Simulation summary

## model Ru native oxide: disordered RuO₂ overlayer on Ru(0001), 3.8 OH per nm², reaction C6H6N* + H2 → aniline + H* at a full inhibitor layer of aniline (bound by aniline + OH* → C6H6N* + H2O; 3.8 per nm²), in-plane cell area 1.57 nm²
RPBE//r²SCAN+rVV10 results
remark: r2SCAN+rVV10 missed its lab check on layers' densities and losses; its electronic state is in doubt; one patch of a glass that a learned potential made
activation barrier (from the adsorbed state): 0.73 eV
transition-state energy (relative to the separated reactants): 0.88 eV
reaction energy (from the separated reactants to the adsorbed products): -0.70 eV
reaction energy (from the separated reactants to the separated products): -0.47 eV
desorption energy of the gaseous product: 0.22 eV

## α-cristobalite SiO2(101) with 4.9 OCH3 per nm², reaction OMe* + HfCl4 → Cl* + HfCl3(OMe), 1.63 nm² cell
ωB97M-V//r²SCAN+rVV10 results
remark: r2SCAN+rVV10 missed its lab check on barriers
activation barrier (from the adsorbed state): 1.41 eV
transition-state energy (relative to the separated reactants): 0.19 eV